cesium potassium rubidium arsenide (Cs2KRbAs6) (Fmm2, orthorhombic) by r2SCAN+D4 (remark: doubtful: the cell and its end members may not have kept one structure) => CsRbAs3–CsKAs3 mixing energy (Fmmm endmembers as reference) 1.944 meV/atom